Within r2SCAN+rVV10, Mn₂Se₂S (space group No. 166) is found to have a volume of 19.7 Å³ per atom.
Within r2SCAN+U, Cs2Co(SO4)2·6H2O (space group P21/c) is found to have a bulk over shear modulus of 2.85, a longitudinal sound speed of 3.74 km/s, a transverse sound speed of 1.83 km/s, a mean sound speed of 2.05 km/s, a Debye temperature of 269 K and a minimum lattice thermal conductivity of 0.80 W/(m K).